Computed values

r²SCAN+rVV10//rev-vdW-DF2 predicts that CCHCH2CHCCH2CH2CHO adsorbed on Ru(0001) (remark: the same calculation in rev-vdW-DF2 missed its lab check) has a formation energy (gas-phase references: CH₄, H₂O, H₂) of 7.20 eV.
ωB97M-V//PBE0-D3(BJ) gives the gas-phase reaction Re(CO)5 → Re(CO)4 + CO (remark: not checked against measurements) a bond dissociation enthalpy at 298 K of 204.2 kJ/mol, a reaction Gibbs free energy at 298 K and 1 bar of 156 kJ/mol, a reaction Gibbs free energy at 500 K and 1 bar of 122 kJ/mol and a reaction Gibbs free energy at 700 K and 1 bar of 89 kJ/mol.
r2SCAN predicts that a vacancy of Ga next to interstitial H in InGaZnO4 (P2/m) (Ga and Zn ordered in rows, charge -2, Cs symmetry, local vibrational mode: the highest of 3, mainly a stretch of O-H) (remark: the neighbours' giving way would lower it by roughly 2%) has an anharmonic fundamental wavenumber without mode coupling of 3201 cm⁻¹, an anharmonic v = 0 → 2 transition wavenumber of 6167 cm⁻¹, an anharmonically corrected fundamental band position after H-to-D exchange of 2377 cm⁻¹, an anharmonic H/D frequency ratio of 1.347 and a relative anharmonic correction to the harmonic frequency of -6.3 %.
r²SCAN-D4/SMD//B3LYP-D4 with no outer waters predicts that the aqueous complexation of [Ru(C₂O₄)(H₂O)₄]⁺ by C₂O₄²⁻ yielding [Ru(C₂O₄)₂(H₂O)₂]⁻ + 2 H₂O (ligand, in any protonation state: oxalate) (remark: the same calculation in ωB97M-V/SMD missed its lab check; the method's mean absolute error on like measurements is 8.8 log units) has a lg K for complex formation at 25 °C of 21.7.
harmonic transition-state theory on rev-vdW-DF2 gives the reaction Ta(NH3)F* → Ta(NH2)F* + H* on N-terminated ε-TaN(10-11) (remark: this method missed its lab check on barriers) a log10(kf/s⁻¹) at 200 °C of 8.0, a log10(kf/s⁻¹) at 300 °C of 8.7, a log10(kf/s⁻¹) at 400 °C of 9.3 and a log10(k_rev/s⁻¹) at 300 °C, per site at unit coverages of -5.2.
RPBE//rev-vdW-DF2 gives the reaction SiCl3* → SiCl2* + Cl* on Si-terminated tetragonal MoSi2(112) (remark: not checked against measurements) a reaction energy relative to isolated adsorbed species, without coadsorbate interactions of -0.12 eV.
ωB97M-V//ωB97X-D3(BJ) predicts that the gas-phase dissociation HfCl4(SMe2)⁺ → HfCl4⁺ + Me2S (remark: not checked against measurements) has a fragmentation energy at 0 K of 3.17 eV.
HSE06 predicts that a carbon dangling bond (three silicon neighbors) with added fluorine near the interface between Al₂O₃ and the (0001) face of 4H-SiC (1.0 Å from the Al₂O₃/4H-SiC(0001̄) C-face interface (interface 2), on the 4H-SiC side) (remark: one site in one model; shallow levels aren't counted; a lower structure may be missing; the passivant doesn't stay bonded at the defect; the defect moves or rebonds away from this site) has a lowest-formation-energy charge state with the Fermi level at the valence band edge of 4H-SiC of 0.00 e and a q at EF = E_CBM (4H-SiC) of -2 e.